{"compound": "bare tetragonal W2N(001), of the β-Mo2N type", "system": "ordered monolayer of the thiol C18H38S (R-SH → RS* + ½ H2, R = octadecyl), 3.64 molecules per nm², 2 per cell", "method": "BEEF-vdW on rev-vdW-DF2 geometries", "remark": "this kind of calculation missed its lab check; such changes were mostly too negative", "work-function modification Δϕ due to the coating [eV]": -0.57}